DFT results

- gallium arsenide, vacancy–H defect pair (V_Ga–H_i), charge 0, spin 1, about Cs symmetry, nucleus: As with 4 Ga at 2.45 to 2.47 Å, 4.04 Å from the atom with the most spin, mean of 2 alike: r2SCAN on HSE06 geometries (remark: the ground state is unsure; the isotropic part lacks core polarization; in a test radical the isotropic part was over 25% off the all-electron value) Fermi contact hyperfine constant of ⁷⁵As 8.56 MHz, axial component T of the As-75 hyperfine tensor (A∥ = a_iso + 2T) 8.46 MHz